{"compound": "quartz (SiO2)", "space_group": "P3_221, No. 154", "system": "phosphorus-phosphorus pair (P_Si–P_Si), charge +1, spin 1/2, about C1 symmetry, nucleus: O with 1 P at 1.56 Å and 1 Si at 1.65 Å, 1.56 Å from the atom with the most spin", "method": "PBEsol on HSE06 geometries", "remark": "this charge is never the stable one", "¹⁷O isotropic hyperfine coupling constant [MHz]": -31.3, "¹⁷O dipolar hyperfine coupling T (A∥ = a_iso + 2T) [MHz]": -7.68, "¹⁷O quadrupolar coupling constant C_Q [MHz]": -7.33, "Voronoi spin population of the atom [electrons]": 0.045}
{"compound": "monoclinic HfO2", "system": "arsenic incorporated on the hafnium sublattice (As_Hf), charge 0, spin 1/2, about C1 symmetry, nucleus: O with 1 As at 1.81 Å and 2 Hf at 2.12 to 2.14 Å, 1.81 Å from the atom with the most spin", "method": "r²SCAN on HSE06 geometries", "remark": "this charge is never the stable one; in a test radical the isotropic part was over 25% off the all-electron value", "¹⁷O isotropic hyperfine coupling constant [MHz]": -8.21, "¹⁷O dipolar hyperfine coupling T (A∥ = a_iso + 2T) [MHz]": -9.07}
{"compound": "corundum (Al2O3)", "system": "nitrogen-nitrogen pair (N_O–N_O), charge +1, spin 1/2, about C1 symmetry, nucleus: O with 4 Al at 1.83 to 2.03 Å, 2.87 Å from the atom with the most spin", "method": "PBEsol on HSE06 geometries", "¹⁷O isotropic hyperfine coupling constant [MHz]": -6.00, "¹⁷O dipolar hyperfine coupling T (A∥ = a_iso + 2T) [MHz]": -3.24, "¹⁷O quadrupolar coupling constant C_Q [MHz]": 2.13, "Voronoi spin population of the atom [electrons]": 0.019}